r²SCAN predicts that Ba$_2$Pd$_6$GaSn [C2/m] has a states at the Fermi level of 0.35 per eV per atom.

r²SCAN predicts that NbCoRhPd [Pmmm] has a states at the Fermi level of 0.40 per eV per atom.

r²SCAN gives Fe$_6$NiGaN$_2$ [Fm$\bar{3}$m] a states at the Fermi level of 0.92 per eV per atom.

r²SCAN gives Ru$_6$Ga$_5$Sb [Immm] a states at the Fermi level of 0.66 per eV per atom.